DFT results

ZrNi2Sb (P63/mmc); LDA; density of states within about 0.2 eV of the Fermi level 0.718 states/eV per atom
monoclinic SrLuO<sub>4</sub> (Cm, No. 8); HSE (remark: doubtful: a missing or small moment may come from starting with too little spin, or none); calculated band gap 0.00 eV
tetragonal YPtGe<sub>3</sub> (I4mm, No. 107); LDA; energy of formation -0.64 eV per atom
hexagonal Y<sub>3</sub>PtAl<sub>3</sub>Sn<sub>2</sub> (P-62m, No. 189); r²SCAN; resistivity from phonons at 300 K (in the basal plane) 50.45 μΩ cm; resistivity from phonons at 300 K (along c) 77.47 μΩ cm; electron-phonon coupling constant λ 0.605; electrons' mean free path at 300 K 5.018 nm
cubic IrGaGe (F-43m, No. 216); PBEsol+SOC; density of states within about 0.2 eV of the Fermi level 0.558 states/eV per atom; mean Fermi velocity 6.427 10⁵ m/s
orthorhombic ScIn<sub>2</sub>N<sub>3</sub> (Immm, No. 71); GGA-PBEsol; lowest optical phonon at the zone centre (negative if imaginary) 131.0 cm⁻¹; mean electronic relative permittivity 9.696; mean lattice thermal conductivity at 300 K 11.01 W/(m K); mean lattice thermal conductivity at 300 K with a single isotope of each element 11.01 W/(m K); long-wavelength refractive index (mean over directions) 3.114
monoclinic NiP2 (C2/c); r²SCAN; shortest distance from P to its first shell of neighbours 2.193 Å; longest distance from P to its first shell of neighbours 2.222 Å
cubic BeRu<sub>3</sub>Ti<sub>4</sub> (Im-3m, No. 229); PET-OMAD-S (machine-learned potential); energy of formation -0.54 eV per atom